DFT (r2SCAN) predicts that Ce$_{2}$N$_{2}$S (P-3m1) has a mean electron mass of 6.40 m_e. r2SCAN+U+rVV10 predicts that Fe2IrCl8 (Cm) has a Neel temperature of 7.5 K, a mean field temperature of 16 K and a Curie Weiss temperature of -9.5 K. r2SCAN+rVV10 predicts that C$_{14}$H$_{19}$CrNO$_{2}$S$_{2}$ (P-1) has a mean Bader basin volume (N) of 10.3 Å³, a mean Bader basin volume (H) of 6.3 Å³, a mean Bader basin volume (Cr) of 8.6 Å³, a mean Bader basin volume (C) of 9.4 Å³, a mean Bader basin volume (O) of 19.0 Å³ and a mean Bader basin volume (S) of 26.5 Å³. DFT (r2SCAN) predicts that Ba$_{2}$Zn$_{7}$In (P-4m2) has a unscreened plasma energy of free electrons of 4.57 eV, a least unscreened plasma energy over polarisations of 3.84 eV, a lowest plasmon of 10.11 eV, a plasmonic quality −ε1/ε2 at 633 nm of 0.56, a sunlight absorbed by an opaque piece of 34 % and a daylight through a 10 nm film of 29 %. DFT (r2SCAN) predicts that ordered Sr$_{0.75}$Ca$_{0.25}$Zn (P4/mmm) has an interband ε2 (0.5 eV) of 69, an interband ε2 (0.75 eV) of 39, an interband ε2 (1 eV) of 15, an interband ε2 (1.25 eV) of 8.8, an interband ε2 (1.5 eV) of 7.4 and an interband ε2 (2 eV) of 11. r2SCAN+rVV10 gives Mg$_{4}$MnSe$_{5}$ (Cm) a largest spin moment within a sphere of 4.29 μB. DFT (r2SCAN) predicts that Sr$_{2}$Zn$_{3}$Ga$_{5}$ (P-4m2) has a plasma frequency of 5.54 eV, a rms Fermi velocity of 8.89 ×10⁵ m/s, a resistivity times mean free path of 14.8 ×10⁻¹⁶ Ω m², a lowest plasma frequency of 4.03 eV, a highest plasma frequency of 6.16 eV and a resistivity times mean free path along best axis of 12.0 ×10⁻¹⁶ Ω m². r2SCAN+rVV10 shifted to the HSE06 gap predicts that ordered Sr$_{0.75}$Ca$_{0.25}$Br$_{1.5}$Cl$_{0.5}$ (C2/m) has a refractive index at long wavelengths of 1.71, an electronic permittivity of 2.94, a refractive index at 589 nm of 1.74, a birefringence at long wavelengths of 0.029, a birefringence at 589 nm of 0.031 and a Abbe number of 37. DFT (r2SCAN) predicts that TlLa$_{2}$NpO$_{8}$ (P2/m) has a distance to the next valence band of 0.22 eV. DFT (r2SCAN) predicts that Sr$_{2}$Pd$_{2}$Ge (C2/c) has a calculated band gap of 0.00 eV. DFT (r2SCAN) predicts that Fe$_{3}$Rh$_{4}$Zn (R-3m) has a wavelength (dip in reflectance) of 600 nm and a reflectance (dip in reflectance) of 57 %. r2SCAN+rVV10 predicts that K$_{3}$CaCe$_{2}$S$_{6}$ (C2/m) has a largest spin moment within a sphere of 0.56 μB. r2SCAN+rVV10 gives monoclinic thallium thiogallate a shear modulus of 11.2 GPa, a Young's modulus of 30.8 GPa, a Poisson ratio of 0.37, a density of 5.71 g/cm³, a hydrostatic bulk modulus of 39.6 GPa and a universal anisotropy index of 3.6. Measurements on TlGaS2 (C2/c) find a density of 5.72 g/cm³ (single crystal, 293 K). DFT (r2SCAN) gives Y6SnS5 (C2/m) an interband ε2 (3 eV) of 6.5 and an interband ε2 (5 eV) of 4.5. DFT (r2SCAN) gives La$_{5}$AuGa$_{4}$Al$_{15}$ (I4mm) a states at Fermi level with spin-orbit coupling of 0.54 per eV per atom. hybrid DFT (HSE06) gives CaAgBi (P-62m) a calculated band gap with spin-orbit coupling of 0.05 eV. DFT (r2SCAN) gives NbPt$_{8}$Zn$_{2}$ (C2/m) a states at the Fermi level per eV per atom of its element (Nb 4d) of 0.91, a states at the Fermi level per eV per atom of its element (Pt 5d) of 0.74 and a states at the Fermi level per eV per atom of its element (Zn 3d) of 0.015. DFT (r2SCAN) gives TlSr$_{2}$AtO$_{6}$ (R3) an electron density of states mass of 0.81 m_e, an effective density of conduction states at 300 K of 1.8e+19 per cm³, a distance to the next conduction band of 2.91 eV, a hole mass of 0.99 m_e, a hole density of states mass of 4.7 m_e and an effective density of valence states at 300 K of 2.6e+20 per cm³. hybrid DFT (HSE06) predicts that K$_{2}$ZnZr$_{2}$F$_{12}$·6H$_{2}$O (P2$_{1}$/c) has a calculated least direct gap of 7.58 eV and a calculated band gap with spin-orbit coupling of 7.58 eV. hybrid DFT (HSE06) gives Rb$_{2}$Ag$_{4}$S$_{3}$ (C2/m) a calculated band gap of 0.94 eV. DFT (r2SCAN) gives BaSr$_{12}$Ca$_{5}$ (C2/m) an electrons per atom (filled shells, Ba 5p) of 6.0 and a band centre from the Fermi level (filled shells, Ba 5p) of -14.59 eV. DFT (r2SCAN) predicts that La2Rh2Zn15 (R-3m) has an interband ε2 (0.5 eV) of 116, an interband ε2 (0.75 eV) of 90, an interband ε2 (1 eV) of 55, an interband ε2 (1.25 eV) of 36, an interband ε2 (1.5 eV) of 27 and an interband ε2 (2 eV) of 18. r2SCAN+rVV10 gives NHS$_{7}$ (Pnma) a nearest neighbours (N–H) of 1.02 Å, a nearest neighbours (N–S) of 1.67 Å and a nearest neighbours (S–S) of 2.05 Å. DFT (r2SCAN) predicts that K$_{2}$Sc$_{2}$HfSe$_{6}$ (C2/m) has a r2SCAN gap without the coupling of 1.50 eV.